DFT results

crystal & symmetry & functional & remark & net magnetic moment [μB per atom] & measured \\
\hline
O$_{5}$Sc$_{2}$Sr$_{2}$ & Ima2, no. 46 & HSE06 hybrid DFT & - & 0.00 & - \\
CMoNTa & Pmm2, no. 25 & r2SCAN meta-GGA & - & 0.00 & - \\
CrGe$_{8}$Ni$_{8}$O$_{48}$Te$_{7}$ & P312, no. 149 & r2SCAN+U & - & 0.00 & - \\
Ba$_{3}$Si$_{2}$Zn & P2$_{1}$/c, no. 14 & HSE06 hybrid DFT & - & 0.00 & - \\
Heusler GaHfNi$_{2}$ & - & revTPSS & - & 0.00 & - \\
Dy$_{3}$GaO$_{6}$ & Cmc2$_{1}$, no. 36 & r2SCAN meta-GGA & 4f moments left out & 0.00 & - \\
niobium & Pnma, no. 62 & r2SCAN meta-GGA & - & 0.00 & - \\
CsZr8Te9 & P-6m2 & r2SCAN meta-GGA & the magnetic order is undecided & 0.00 & - \\
Li2Ca2IF5 & P4/nmm & r2SCAN meta-GGA & - & 0.00 & - \\
Ti8Ga5N4 & P-6m2 & r2SCAN meta-GGA & - & 0.00 & - \\
CdMg$_{2}$S$_{3}$ & P3m1, no. 156 & r2SCAN meta-GGA & - & 0.00 & - \\
α-manganese arsenide & - & r2SCAN+rVV10 & - & 1.81 & saturation moment per atom 1.7 μB (NiAs type) \\
Cs$_{2}$Ir$_{5}$O$_{10}$ & C2/m, no. 12 & r2SCAN meta-GGA & the magnetic order is undecided & 0.18 & - \\
FeMo$_{17}$Si$_{36}$ & P4/mmm, no. 123 & r2SCAN meta-GGA & - & 0.00 & - \\
MnGaO3 & P-1 & r2SCAN meta-GGA & - & 0.00 & - \\
Ga$_{23}$MgRu$_{8}$ & Cm, no. 8 & r2SCAN meta-GGA & - & 0.00 & - \\
gadolinium gallium garnet (Gd$_{3}$Ga$_{5}$O$_{12}$) & - & r2SCAN meta-GGA & the magnetic order is undecided & 0.00 & - \\
Fe$_{13}$O$_{20}$ & P2$_{1}$/c, no. 14 & r2SCAN+U & - & 0.00 & - \\
LiOH·H$_{2}$O & Ima2, no. 46 & r2SCAN+D4 & - & 0.00 & - \\
rock-salt HfN & Fm-3m & r2SCAN+rVV10 & - & 0.00 & - \\
Ca$_{2}$CrO$_{12}$Tc$_{2}$ & P2$_{1}$, no. 4 & r2SCAN meta-GGA & - & 0.00 & - \\
In$_{3}$N$_{2}$ & P3m1, no. 156 & DFT (PBEsol) & - & 0.00 & - \\
K3TlTaO3F3 & I4mm & r2SCAN+rVV10 & - & 0.00 & - \\
Hf$_{3}$O$_{7}$Sn & Pca2$_{1}$, no. 29 & r2SCAN meta-GGA & - & 0.00 & - \\
C$_{2}$LiNbS$_{2}$TaZr & P6$_{3}$mc, no. 186 & r2SCAN meta-GGA & - & 0.00 & - \\
TaTe2 & P-1 & r2SCAN+D4 & - & 0.00 & - \\
BaLi$_{2}$Mg$_{6}$O$_{20}$Ti$_{6}$ & R$\bar{3}$, no. 148 & r2SCAN+U & - & 0.00 & - \\
AlAsBeGe$_{2}$Te & P3m1, no. 156 & r2SCAN+rVV10 & - & 0.00 & - \\
Li4MgIn2SiTe4Se4 & P-42m & r2SCAN+rVV10 & - & 0.00 & - \\
Hf$_{23}$O$_{64}$PaSi$_{7}$Tl & P1, no. 1 & r2SCAN meta-GGA & - & 0.00 & - \\
Ca$_{4}$FeLiO$_{16}$Pd$_{10}$ & I$\bar{4}$2m, no. 121 & r2SCAN meta-GGA & - & 0.11 & - \\
ordered TaTe$_{0.25}$S$_{1.75}$ & P6$_{3}$mc, no. 186 & r2SCAN+rVV10 & - & 0.00 & - \\